We ran r2SCAN on an O atom (bonded to 4 In; 3.65 Å from the defect) at an O vacancy holding one H (charge +1; as H on metal; the missing O was bonded to 1 In and 2 Zn; nearest metals Zn at 1.9 Å, In at 1.9 Å, Zn at 2.4 Å, In at 3.4 Å and In at 3.5 Å) in amorphous ternary oxide containing indium and zinc in a mole ratio of 2 to 1 (remark: not checked against measurements; a learned potential made the glass; without the cell's charged background, about 0.2 eV higher per unit of positive charge; with the core hole its sign may differ) and found that its O 1s binding energy shift in the initial-state approximation, relative to the O mean in the pristine film is 0.24 eV and its O 1s binding energy shift in the initial-state approximation, relative to the same atom without the defect is 0.01 eV.
When an O atom (bonded to 2 In and 2 Zn; 3.12 Å from the defect) at an O vacancy holding one H (charge +1; as H on metal; the missing O was bonded to 1 In, 1 Ga and 2 Zn; nearest metals Ga at 1.8 Å, Zn at 2.0 Å, In at 2.5 Å, Zn at 2.6 Å and Ga at 3.2 Å) in amorphous In-Ga-Zn-O (In:Ga:Zn = 1:1:4) is calculated with r2SCAN (remark: not checked against measurements; a learned potential made the glass; without the cell's charged background, about 0.2 eV higher per unit of positive charge; with the core hole its sign may differ), the O 1s binding energy shift in the initial-state approximation, relative to the O mean in the pristine film is 0.01 eV and the O 1s binding energy shift in the initial-state approximation, relative to the same atom without the defect is 0.02 eV.